Calculated properties

LDA predicts that the ordered AlP$_{0.2}$As$_{0.2}$Sb$_{0.6}$ (010) surface (space group No. 44) (d$_{slab}$ = 6.3 Å) (remark: doubtful: it includes the strain energy of another functional's geometry) has a specific surface energy of 0.83 J m⁻².

r2SCAN+SOC predicts that the (100) surface of rhodium(III) oxide(II) (d$_{slab}$ = 14.5 Å) (remark: doubtful: it includes the strain energy of another functional's geometry) has a specific surface energy of 1.60 J m⁻².

HSE06 gives the (11-20) surface of FeCo2Ni (space group R3m) (7.4 Å film) (remark: doubtful: it includes the strain energy of another functional's geometry) a specific surface energy of 1.89 J m⁻².

r2SCAN+SOC gives the GaPtLa$_{2}$ (100) surface (space group No. 11) (d$_{slab}$ = 11.4 Å) (remark: doubtful: it includes the strain energy of another functional's geometry) a specific surface energy of 0.91 J m⁻².

r2SCAN+rVV10 predicts that the In$_{2}$Ti$_{6}$O (111) surface (space group No. 225) (d$_{slab}$ = 14.3 Å) has a specific surface energy of 2.29 J m⁻².

HSE06 predicts that the ordered Cd$_{0.4}$Zn$_{0.6}$S$_{0.6}$Se$_{0.4}$ (11$\bar{2}$0) surface (space group No. 160) (d$_{slab}$ = 8.0 Å) has a specific surface energy of 0.31 J m⁻².

PBEsol predicts that the Al$_{2}$YbSi$_{2}$ (11$\bar{2}$0) surface (space group No. 164) (d$_{slab}$ = 12.4 Å) has a specific surface energy of 1.20 J m⁻².

SCAN+rVV10 gives the AlY$_{8}$ (110) surface (space group No. 139) (d$_{slab}$ = 14.8 Å) (remark: doubtful: it includes the strain energy of another functional's geometry) a specific surface energy of 1.16 J m⁻².